First-principles data

HSE06 + transition-state theory with r2SCAN prefactors predicts that O-vacancy defect in a-InGaZnO4 cooled at 3 K ps⁻¹ (168-atom sample no. 7) (remark: a learned potential made the glass; not checked against measurements) has an activation energy of the defect's diffusivity (charge +2, 100 to 400 °C) of 1.33 eV and a log10 of the diffusivity's Arrhenius prefactor in cm²/s (charge +2, 100 to 400 °C) of -2.6.